Within r2SCAN+SOC, Nb6Mo5Cu (Immm, #71) is found to have a N(E) within ~0.4 eV of EF of 0.692 states/eV per atom. The (101) surface of CsRh2As2 (I4/mmm) (7.7 Å film) was studied in r²SCAN, where its WF equals 3.87 eV. A (001) thin film of Mg6Pt5Ag (about 14 Å thick ({101} on the underlying tetragonal axes)) was studied in PBEsol, where its WF equals 4.28 eV. Ba2H3I (P-3m1, #164) was studied in r²SCAN, where its heat of formation equals -1.10 eV/atom. Within optPBE-vdW, Sn3Bi6Sb2As (C2/m, #12) (remark: doubtful: the cell and its end members may not have kept one structure) is found to have a ΔH_mix relative to SnBi2Sb (R-3m) and SnBi2As (R-3m) of 3.119 meV atom⁻¹. GdYC4 (Cmmm, #65) was studied in PBEsol, where its crystallographic density Dx equals 5.944 g/cm^3, its mean nearest-neighbour (NN) spacing equals 1.681 Å, its mean interatomic distance between yttrium and its 10 nearest neighbouring atoms equals 2.615 Å and its mean interatomic distance between gadolinium and its 10 nearest neighbouring atoms equals 2.615 Å. Within HSE06, the point defect Ta(Mo) in scheelite-type strontium molybdate(VI) (1 in 4) (remark: doubtful: it includes the strain energy of another functional's geometry) is found to have a substitution energy of 0.55 eV. The neutral point defect Au(Cu) in RhAuCuZn (F-43m, #216) (32-atom cell) was studied in r²SCAN, where its N(E) within ~0.4 eV of EF equals 0.286 states/eV per atom. The (110) surface of TlPS3 (Immm) (15.4 Å film) was studied in r²SCAN, where its valence band maximum below the vacuum level equals 5.92 eV. Within optPBE-vdW, the point defect B(C) (6-fold site) in Al8C3N4 (R-3m, #166) (1 in 9) is found to have a N(E) within ~0.4 eV of EF of 0.075 states/eV per atom. Within HSE06, Zr3SiGe2 (C2/c, #15) is found to have a theoretical energy band gap of 0.00 eV. Cu2SiO3 (110) (Cmc21, #36) (4.7 Å film) was studied in HSE06, where its theoretical lowest direct band-gap energy E_dir equals 3.070 eV.